optB88-vdW//rev-vdW-DF2 predicts that CHCHCCHC* → CHCHCCH* + C* on a mixed Mo/Si-terminated (110) surface of tetragonal-phase MoSi2 (remark: not checked against measurements) has a reaction energy (each species adsorbed separately) of -0.08 eV.
RPBE gives an unsaturated bond on a Si atom bonded to three other Si atoms, close to the interface of HfSiO4 on Si(001) (0.5 Å into the Si from interface 2, the lower (001) face of Si against HfSiO4, total charge 0, reaction: Si-H → H in one of that atom's back bonds) (remark: one path at one site in one model; the same calculation in HSE06 missed its lab check) a forward barrier of 1.52 eV, a reverse barrier of 0.12 eV and a reaction energy (final less initial state) of 1.40 eV.
r2SCAN+rVV10 predicts that one CH4 molecule in glassy GeSe2 (at one cell's lowest site, centred 1.9 Å from the nearest atom of the undisturbed glass, closest contact H to Se 2.99 Å, at rest) (remark: a learned potential made the glass; counted from a lower form of the glass) has a Bader charge of the molecule of -0.03 e, a longest bond length in the molecule of 1.093 Å, a largest displacement of an atom of the glass of 2.05 Å and a strain energy of the glass of 0.02 eV.
HSE06 on r2SCAN geometries predicts that an O atom (bonded to 1 In and 2 Zn; 3.38 Å from the defect) at an O vacancy (charge +2; the missing O was bonded to 1 In and 3 Zn; nearest metals Zn at 2.0 Å, Zn at 2.5 Å, In at 2.5 Å, Zn at 2.9 Å and Zn at 3.2 Å) in reduced-density amorphous InGaZnO4 (ρ = 4.75 g cm⁻³) (remark: such values missed their lab check; a learned potential made the glass) has a quadrupole coupling C_Q of ¹⁷O of 5.50 MHz.